| Compound | System | Functional | Remark | Trap charge state in equilibrium with E_F at E_v of 4H-SiC [e] | Stable defect charge in the n-type limit (E_F = E_CBM) of 4H-SiC [e] |
|---|---|---|---|---|---|
| Si in place of C close to the boundary between the SiO2 film and the 4H-SiC(11-20) substrate | distance to interface 1: 6.8 Å, within 4H-SiC, site coordination: 4 Si | r2SCAN | one site in one model; shallow levels aren't counted | 1 | 0.00 |
| Si dangling bond (backed by three C) with the Si replaced by P, near the interface of Al2O3 on 4H-SiC(0001) | 0.9 Å deep in 4H-SiC, interface 1, Si-face (0001) 4H-SiC/Al2O3 | TASK | one site in one model; shallow levels aren't counted | 1 | 0.00 |